DFT results

Formula & Space group & Method & Remark & Highest-frequency Γ mode without LO–TO splitting [cm-1] \\
\hline
IrPtNi2Si2 & P4mm & PBEsol & without LO-TO splitting & 454 \\